First-principles data

With HSE06-D3(BJ)//r²SCAN+rVV10, we obtain for HfCl4 adsorbed on a full inhibitor layer of (dimethylamino)trimethylsilane (bound by SiMe3(NMe2) + H* → SiC3H9* + C2H7N; 0.7 per nm²) on methyl-terminated amorphous SiO2 with residual OH (2.8 Si-CH3 and 1.4 OH per nm²), a model of SiOCH (1.45 nm² supercell) (remark: not checked against measurements; one patch of a glass that a learned potential made; the slab may have a lower form) a molecular adsorption energy (negative if bound) of -0.63 eV.

Calculations on RuO4 adsorbed on a full inhibitor layer of aniline (bound by aniline → C6H6N* + ½ H2; 1.9 per nm²), less one molecule per cell, on bare Ru(0001) surface (1.57 nm² supercell) with optB88-vdW//r²SCAN+rVV10 (remark: not checked against measurements) yield a molecular adsorption energy (negative if bound) of -4.22 eV.

With optB88-vdW//r²SCAN+rVV10, we obtain for tetrakis(dimethylamido)hafnium adsorbed on a full inhibitor layer of (diethylamino)trimethylsilane (bound by SiMe3(NEt2) → SiC7H18N* + ½ H2; 2.0 per nm²), less one molecule per cell, on bare W(110) surface (1.48 nm² supercell) (remark: not checked against measurements) a molecular adsorption energy (negative if bound) of -1.58 eV.

Calculations on (cyclopentadienyl)tris(dimethylamido)hafnium adsorbed on a full inhibitor layer of 1,2,4-triazole (bound by triazole + NH2* → C2H2N3* + NH3; 3.4 per nm²) on amorphous Si3N4 with 4.3 NH2 and 4.3 NH per nm² (1.16 nm² cell) with HSE06-D3(BJ)//r²SCAN+rVV10 (remark: not checked against measurements; one patch of a glass that a learned potential made; the slab has a lower form) yield a molecular adsorption energy (negative if bound) of -0.82 eV.